DFT results

1. Al self-diffusion along the Σ3 (112)[1-10] symmetric tilt grain boundary in fcc Al: r2SCAN meta-GGA (remark: this method missed its lab check) energy of formation of an Al vacancy 0.59 eV, SIA formation energy of Al 0.91 eV